Calculated properties

Task: estimate the r2SCAN+rVV10 result for AgAlBa4 (P4/mmm, No. 123).
Answer: average Ba Bader charge 0.77 e, average Ag Bader charge -1.54 e and average Al Bader charge -1.54 e